Simulation summary

Formula  Space group  Case  Method  Remark  Result
PtDyP  #187  (10-11) slab  RPBE  -  ΔE‡(N2* dissociation, RPBE) 2.46 eV; dissociative adsorption barrier of gas-phase N2 (RPBE) 2.30 eV; N2 dissociation TS energy (RPBE) 2.30 eV; RPBE molecular adsorption energy of N2 -0.16 eV
TiMoRu2As2  P21/m  (010) surface  RPBE  on (010), nearest to Mo and Ti  ΔE‡(N2* dissociation, RPBE) 0.91 eV
NiHoC2  #38  (1 1 1) slab  RPBE  -  ΔE‡(N2* dissociation, RPBE) 2.46 eV; dissociative adsorption barrier of gas-phase N2 (RPBE) 2.02 eV; DFT-RPBE energy of side-by-side N2 dissociation products 0.32 eV; N2 dissociation TS energy (RPBE) 2.02 eV; RPBE molecular adsorption energy of N2 -0.43 eV
Ni2SmB2  #15  (1 1 -1) slab  RPBE  -  ΔE‡(N2* dissociation, RPBE) 1.52 eV; dissociative adsorption barrier of gas-phase N2 (RPBE) 0.85 eV; DFT-RPBE energy of side-by-side N2 dissociation products -0.84 eV; N2 dissociation TS energy (RPBE) 0.85 eV; RPBE molecular adsorption energy of N2 -0.67 eV